DFT results

trigonal Au2AgSn3 in P-3m1, no. 164 by DFT-PBEsol => density of states within about 0.4 eV of the Fermi level 0.347 states/eV per atom
tetragonal NaGaF4 in I-4m2, no. 119 by revPBE => electron effective mass 0.67 electron masses